First-principles data

Within r2SCAN, the Ca-Ru-Zn compound Ca2RuZn6 (P-3m1, no. 164) is found to have a colour CIELAB (L*) of 84, a colour CIELAB (a*) of 1, a colour CIELAB (b*) of 0.00 and a colour CIELAB (C*) of 1.

YAu3Al2 (Cmmm) was studied in r2SCAN, where its colour CIELAB (L*) equals 75, its colour CIELAB (a*) equals 4, its colour CIELAB (b*) equals -2 and its colour CIELAB (C*) equals 5.

the Y-Mg-Cu compound Y2Mg3Cu (R-3m, no. 166) was studied in r2SCAN, where its colour CIELAB (L*) equals 79, its colour CIELAB (a*) equals 6, its colour CIELAB (b*) equals 11 and its colour CIELAB (C*) equals 12.

Within r2SCAN, the Sc-Pd-Sn compound ScPdSn2 (P4/mmm, no. 123) is found to have a colour CIELAB (L*) of 81, a colour CIELAB (a*) of 0.00, a colour CIELAB (b*) of 1 and a colour CIELAB (C*) of 1.

Within r2SCAN, La2Pt4CuGa3 (P-4m2) is found to have a colour CIELAB (L*) of 77, a colour CIELAB (a*) of 6, a colour CIELAB (b*) of 4 and a colour CIELAB (C*) of 7.

Within r2SCAN, the Sr-Au-Al compound SrAu9Al2 (I41/amd, no. 141) is found to have a colour CIELAB (L*) of 90, a colour CIELAB (a*) of -1, a colour CIELAB (b*) of 16 and a colour CIELAB (C*) of 16.

In2SnSbTe4 (P2/m) was studied in r2SCAN+rVV10, where its colour CIELAB (L*) equals 86, its colour CIELAB (a*) equals 2, its colour CIELAB (b*) equals 1 and its colour CIELAB (C*) equals 2.

Pt3CuGa (C2/c) was studied in r2SCAN, where its colour CIELAB (L*) equals 80, its colour CIELAB (a*) equals 1, its colour CIELAB (b*) equals 6 and its colour CIELAB (C*) equals 7.

the Sc-Hf-Rh-Cu compound ScHfRhCu (F-43m, no. 216) was studied in r2SCAN, where its colour CIELAB (L*) equals 69, its colour CIELAB (a*) equals -3, its colour CIELAB (b*) equals 12 and its colour CIELAB (C*) equals 13.

Within r2SCAN, SrRh2Al10 (Cmcm) is found to have a colour CIELAB (L*) of 83, a colour CIELAB (a*) of 0.00, a colour CIELAB (b*) of 1 and a colour CIELAB (C*) of 1.

Within r2SCAN+rVV10, Ba10Bi4O3 (I4/mmm) is found to have a colour CIELAB (L*) of 63, a colour CIELAB (a*) of -3, a colour CIELAB (b*) of -4 and a colour CIELAB (C*) of 5.

the Ru-Hf-Sn compound Ru2HfSn (P4/mmm, no. 123) was studied in r2SCAN, where its colour CIELAB (L*) equals 73, its colour CIELAB (a*) equals 1, its colour CIELAB (b*) equals 0.00 and its colour CIELAB (C*) equals 1.

the Sc-Hf-Zr compound Sc3Hf4Zr (Pmm2, no. 25) was studied in r2SCAN, where its colour CIELAB (L*) equals 78, its colour CIELAB (a*) equals -1, its colour CIELAB (b*) equals 0.00 and its colour CIELAB (C*) equals 1.

Within r2SCAN, the Sr-Ca-Pt-Ag compound SrCaPtAg (Amm2, no. 38) is found to have a colour CIELAB (L*) of 75, a colour CIELAB (a*) of 3, a colour CIELAB (b*) of 4 and a colour CIELAB (C*) of 5.

the Yb-Pd compound YbPd (Pm-3m, no. 221) was studied in r2SCAN, where its colour CIELAB (L*) equals 84, its colour CIELAB (a*) equals 0.00, its colour CIELAB (b*) equals 16 and its colour CIELAB (C*) equals 16.

FeGaAl (Pmmm) was studied in r2SCAN, where its colour CIELAB (L*) equals 74, its colour CIELAB (a*) equals 3, its colour CIELAB (b*) equals 9 and its colour CIELAB (C*) equals 9.

Within r2SCAN, the magnesium rhodium gallium silicide Mg2Rh4GaSi (P4/mmm, no. 123) is found to have a colour CIELAB (L*) of 76, a colour CIELAB (a*) of 0.00, a colour CIELAB (b*) of 1 and a colour CIELAB (C*) of 1.

the Ca-Pd-Zn compound Ca3Pd8Zn (R3m, no. 160) was studied in r2SCAN, where its colour CIELAB (L*) equals 80, its colour CIELAB (a*) equals 2, its colour CIELAB (b*) equals 3 and its colour CIELAB (C*) equals 3.

SrPtCuGe2 (I-4m2) was studied in r2SCAN, where its colour CIELAB (L*) equals 67, its colour CIELAB (a*) equals 14, its colour CIELAB (b*) equals -3 and its colour CIELAB (C*) equals 14.

WMo3B4 (Imm2) was studied in r2SCAN, where its colour CIELAB (L*) equals 84, its colour CIELAB (a*) equals -3, its colour CIELAB (b*) equals 8 and its colour CIELAB (C*) equals 8.

Within r2SCAN, the plutonium ruthenium boride PuRu3B2 (P6/mmm, no. 191) is found to have a colour CIELAB (L*) of 77, a colour CIELAB (a*) of 1, a colour CIELAB (b*) of 8 and a colour CIELAB (C*) of 8.

Within r2SCAN, Y2Pd4In3 (Cmce) is found to have a colour CIELAB (L*) of 78, a colour CIELAB (a*) of 4, a colour CIELAB (b*) of 8 and a colour CIELAB (C*) of 9.

Within r2SCAN, the Cu-Au compound Cu3Au2 (C2/m, no. 12) is found to have a colour CIELAB (L*) of 84, a colour CIELAB (a*) of 1, a colour CIELAB (b*) of 10 and a colour CIELAB (C*) of 10.

Within r2SCAN, the Y-Ni-Pd compound YNiPd (Imma, no. 74) is found to have a colour CIELAB (L*) of 83, a colour CIELAB (a*) of 1, a colour CIELAB (b*) of 5 and a colour CIELAB (C*) of 5.